Calculated properties

When vanadium (V, which isn't a vacancy) on Si's site next to a vacancy of C in 4H-SiC (P63mc) (in its lowest form at each charge) is calculated with HSE (remark: not checked against measurements), the lowest principal value of the elastic dipole (positive if it expands the crystal) (charge -1, Fermi level at the valence band top) is -14.8 eV, the middle principal value of the elastic dipole (positive if it expands the crystal) (charge -1, Fermi level at the valence band top) is 4.6 eV and the highest principal value of the elastic dipole (positive if it expands the crystal) (charge -1, Fermi level at the valence band top) is 4.6 eV.
When the Ca–Zr complex (CaAl–ZrAl) in α-Al₂O₃ (in its lowest form at each charge) is calculated with HSE (remark: the supercell may bias an open shell's anisotropy; not checked against measurements), the lowest principal value of the elastic dipole (positive if it expands the crystal) (charge +1, Fermi level at the valence band top) is 35.5 eV, the middle principal value of the elastic dipole (positive if it expands the crystal) (charge +1, Fermi level at the valence band top) is 36.4 eV and the highest principal value of the elastic dipole (positive if it expands the crystal) (charge +1, Fermi level at the valence band top) is 40.6 eV.
We ran HSE on the Mg–H complex (Mg(C)–Hᵢ) in cubic diamond (C) (in its lowest form at each charge) (remark: the spin is unsure) and found that its lowest principal value of the elastic dipole (positive if it expands the crystal) (charge +1, Fermi level at the valence band top) is 32.9 eV, its middle principal value of the elastic dipole (positive if it expands the crystal) (charge +1, Fermi level at the valence band top) is 40.7 eV and its highest principal value of the elastic dipole (positive if it expands the crystal) (charge +1, Fermi level at the valence band top) is 40.7 eV.
When the Cl–Y complex (ClO–YZr) in monoclinic O₂Zr (P2₁/c) (in its lowest form at each charge) is calculated with r²SCAN (remark: the supercell may bias an open shell's anisotropy; unreliable, as a carrier is only weakly bound; not checked against measurements), the lowest principal value of the elastic dipole (positive if it expands the crystal) (charge -1, Fermi level at the valence band top) is 6.1 eV, the middle principal value of the elastic dipole (positive if it expands the crystal) (charge -1, Fermi level at the valence band top) is 16.2 eV and the highest principal value of the elastic dipole (positive if it expands the crystal) (charge -1, Fermi level at the valence band top) is 27.5 eV.
When the Be–Ti complex (BeAl–TiAl) in wurtzite AlN (P6₃mc) (in its lowest form at each charge) is calculated with HSE (remark: not checked against measurements), the lowest principal value of the elastic dipole (positive if it expands the crystal) (charge -1, Fermi level at the valence band top) is -9.1 eV, the middle principal value of the elastic dipole (positive if it expands the crystal) (charge -1, Fermi level at the valence band top) is 5.5 eV and the highest principal value of the elastic dipole (positive if it expands the crystal) (charge -1, Fermi level at the valence band top) is 7.2 eV.
When the Al–Na complex (AlZn–NaZn) in zincite (OZn) (in its lowest form at each charge) is calculated with r²SCAN (remark: not checked against measurements), the lowest principal value of the elastic dipole (positive if it expands the crystal) (charge 0) is 0.1 eV, the middle principal value of the elastic dipole (positive if it expands the crystal) (charge 0) is 1.0 eV and the highest principal value of the elastic dipole (positive if it expands the crystal) (charge 0) is 2.4 eV.
We ran HSE on Si on Ga's site next to Zn on Ga's site in β-Ga2O3 (C2/m) (in its lowest form at each charge) (remark: the supercell may bias an open shell's anisotropy; not checked against measurements) and found that its lowest principal value of the elastic dipole (positive if it expands the crystal) (charge +1, Fermi level at the valence band top) is -5.0 eV, its middle principal value of the elastic dipole (positive if it expands the crystal) (charge +1, Fermi level at the valence band top) is -0.3 eV and its highest principal value of the elastic dipole (positive if it expands the crystal) (charge +1, Fermi level at the valence band top) is 2.1 eV.
We ran GGA-PBEsol on the K interstitial (Kᵢ) in zircon-type HfO₄Si (in the lowest form on its migration path) (remark: not checked against measurements) and found that its lowest principal value of the elastic dipole (positive if it expands the crystal) (charge +1, Fermi level at the valence band top) is 7.8 eV, its middle principal value of the elastic dipole (positive if it expands the crystal) (charge +1, Fermi level at the valence band top) is 23.2 eV and its highest principal value of the elastic dipole (positive if it expands the crystal) (charge +1, Fermi level at the valence band top) is 24.8 eV.
We ran HSE on vanadium (V, which isn't a vacancy) on Ga's site in zinc-blende GaP (F-43m) (in its lowest form at each charge) (remark: not checked against measurements) and found that its lowest principal value of the elastic dipole (positive if it expands the crystal) (charge -1, Fermi level at the valence band top) is 0.8 eV, its middle principal value of the elastic dipole (positive if it expands the crystal) (charge -1, Fermi level at the valence band top) is 0.8 eV and its highest principal value of the elastic dipole (positive if it expands the crystal) (charge -1, Fermi level at the valence band top) is 4.4 eV.
When F on O's site next to Ti on Hf's site in HfZrO4 (Pc) (an ordered alloy, in its lowest form at each charge) is calculated with r²SCAN (remark: the supercell may bias an open shell's anisotropy; not checked against measurements), the lowest principal value of the elastic dipole (positive if it expands the crystal) (charge 0) is -4.1 eV, the middle principal value of the elastic dipole (positive if it expands the crystal) (charge 0) is -1.2 eV and the highest principal value of the elastic dipole (positive if it expands the crystal) (charge 0) is 0.3 eV.
We ran DD-r2SCAN on the Ge–N complex (Ge(Ga)–Nᵢ) in wurtzite GaN (in its lowest form at each charge) (remark: not checked against measurements) and found that its lowest principal value of the elastic dipole (positive if it expands the crystal) (charge 0) is 9.2 eV, its middle principal value of the elastic dipole (positive if it expands the crystal) (charge 0) is 11.0 eV and its highest principal value of the elastic dipole (positive if it expands the crystal) (charge 0) is 21.9 eV.
We ran r²SCAN on interstitial Ru in anatase TiO2 (I41/amd) (in the lowest form on its migration path) (remark: not checked against measurements) and found that its lowest principal value of the elastic dipole (positive if it expands the crystal) (charge +2, Fermi level at the valence band top) is 8.2 eV, its middle principal value of the elastic dipole (positive if it expands the crystal) (charge +2, Fermi level at the valence band top) is 16.0 eV and its highest principal value of the elastic dipole (positive if it expands the crystal) (charge +2, Fermi level at the valence band top) is 16.1 eV.
When the S–C complex (S(Si)–Cᵢ) in diamond cubic Si (in its lowest form at each charge) is calculated with DD-r2SCAN, the lowest principal value of the elastic dipole (positive if it expands the crystal) (charge +1, Fermi level at the valence band top) is -3.9 eV, the middle principal value of the elastic dipole (positive if it expands the crystal) (charge +1, Fermi level at the valence band top) is 1.0 eV and the highest principal value of the elastic dipole (positive if it expands the crystal) (charge +1, Fermi level at the valence band top) is 14.5 eV.
When Al on Ge's site next to Sb on Ge's site in rutile GeO2 (P42/mnm) (in its lowest form at each charge) is calculated with HSE (remark: not checked against measurements), the lowest principal value of the elastic dipole (positive if it expands the crystal) (charge 0) is 6.4 eV, the middle principal value of the elastic dipole (positive if it expands the crystal) (charge 0) is 9.6 eV and the highest principal value of the elastic dipole (positive if it expands the crystal) (charge 0) is 11.5 eV.
We ran HSE on a substitutional Cr impurity at the Al site (CrAl) in rhombohedral AlLaO₃ (in its lowest form at each charge) (remark: rough, as the host's stress is far from linear; the supercell may bias an open shell's anisotropy; not checked against measurements) and found that its lowest principal value of the elastic dipole (positive if it expands the crystal) (charge 0) is 4.7 eV, its middle principal value of the elastic dipole (positive if it expands the crystal) (charge 0) is 5.9 eV and its highest principal value of the elastic dipole (positive if it expands the crystal) (charge 0) is 5.9 eV.
When a substitutional Ni impurity at the B site (NiB) in cubic AsB (F4̄3m) (in its lowest form at each charge) is calculated with DD-r2SCAN (remark: not checked against measurements), the lowest principal value of the elastic dipole (positive if it expands the crystal) (charge -1, Fermi level at the valence band top) is 6.4 eV, the middle principal value of the elastic dipole (positive if it expands the crystal) (charge -1, Fermi level at the valence band top) is 7.0 eV and the highest principal value of the elastic dipole (positive if it expands the crystal) (charge -1, Fermi level at the valence band top) is 15.8 eV.
We ran HSE on a substitutional Bi impurity at the Y site (BiY) in cubic O₃Y₂ (in its lowest form at each charge) (remark: not checked against measurements) and found that its lowest principal value of the elastic dipole (positive if it expands the crystal) (charge 0) is 4.5 eV, its middle principal value of the elastic dipole (positive if it expands the crystal) (charge 0) is 4.5 eV and its highest principal value of the elastic dipole (positive if it expands the crystal) (charge 0) is 5.1 eV.
We ran HSE on N on O's site next to Sr on Hf's site in HfO2 (Pca21) (in its lowest form at each charge) (remark: not checked against measurements) and found that its lowest principal value of the elastic dipole (positive if it expands the crystal) (charge +1, Fermi level at the valence band top) is 17.8 eV, its middle principal value of the elastic dipole (positive if it expands the crystal) (charge +1, Fermi level at the valence band top) is 25.5 eV and its highest principal value of the elastic dipole (positive if it expands the crystal) (charge +1, Fermi level at the valence band top) is 34.6 eV.
We ran RPBE on the Ta–vacancy pair (TaTi–VTi) in hcp Ti (in the lowest form on its migration path) (remark: a rival form or path lies close; the same calculation in PBEsol missed its lab check) and found that its lowest principal value of the elastic dipole (positive if it expands the crystal) is -4.5 eV, its middle principal value of the elastic dipole (positive if it expands the crystal) is -4.0 eV and its highest principal value of the elastic dipole (positive if it expands the crystal) is -3.0 eV.
When the Al–S complex (AlGe–SGe) in alpha-Ge (in its lowest form at each charge) is calculated with r²SCAN, the lowest principal value of the elastic dipole (positive if it expands the crystal) (charge -1, Fermi level at the valence band top) is -3.4 eV, the middle principal value of the elastic dipole (positive if it expands the crystal) (charge -1, Fermi level at the valence band top) is -1.7 eV and the highest principal value of the elastic dipole (positive if it expands the crystal) (charge -1, Fermi level at the valence band top) is 10.6 eV.
When the B–C complex (BSi–CN) in N₂OSi₂ (Cmc2₁) (in its lowest form at each charge) is calculated with HSE (remark: not checked against measurements), the lowest principal value of the elastic dipole (positive if it expands the crystal) (charge 0) is -25.8 eV, the middle principal value of the elastic dipole (positive if it expands the crystal) (charge 0) is -5.9 eV and the highest principal value of the elastic dipole (positive if it expands the crystal) (charge 0) is 3.0 eV.
When Sn on In's site next to interstitial H in zinc-blende InP (F-43m) (in its lowest form at each charge) is calculated with HSE, the lowest principal value of the elastic dipole (positive if it expands the crystal) (charge 0) is 1.9 eV, the middle principal value of the elastic dipole (positive if it expands the crystal) (charge 0) is 1.9 eV and the highest principal value of the elastic dipole (positive if it expands the crystal) (charge 0) is 7.9 eV.
When the As–C complex (AsGa–CAs) in zinc blende AsGa (in its lowest form at each charge) is calculated with DD-r2SCAN, the lowest principal value of the elastic dipole (positive if it expands the crystal) (charge -1, Fermi level at the valence band top) is -8.2 eV, the middle principal value of the elastic dipole (positive if it expands the crystal) (charge -1, Fermi level at the valence band top) is -8.2 eV and the highest principal value of the elastic dipole (positive if it expands the crystal) (charge -1, Fermi level at the valence band top) is -5.8 eV.
When interstitial He in wurtzite BeO (P63mc) (in the lowest form on its migration path) is calculated with r²SCAN (remark: not checked against measurements), the lowest principal value of the elastic dipole (positive if it expands the crystal) (charge 0) is 5.7 eV, the middle principal value of the elastic dipole (positive if it expands the crystal) (charge 0) is 6.3 eV and the highest principal value of the elastic dipole (positive if it expands the crystal) (charge 0) is 6.3 eV.
When the Mg–Mg complex (MgSi–MgSi) in low quartz (O₂Si) (in its lowest form at each charge) is calculated with HSE (remark: depends on the cell's size; not checked against measurements), the lowest principal value of the elastic dipole (positive if it expands the crystal) (charge 0) is -1.8 eV, the middle principal value of the elastic dipole (positive if it expands the crystal) (charge 0) is 2.7 eV and the highest principal value of the elastic dipole (positive if it expands the crystal) (charge 0) is 11.8 eV.